Task: estimate the r2SCAN+rVV10 result for Ba3Ge2Bi2 (Immm).
Answer: average partial charge on barium by Bader partitioning 1.23 e, average partial charge on germanium by Bader partitioning -0.68 e and average partial charge on bismuth by Bader partitioning -1.16 e